First-principles data

According to r²SCAN, Al6 Cd4 O12 Se1 [No. 217] has a C11 of 142 GPa, a C12 of 90.4 GPa and a C44 of 40.9 GPa.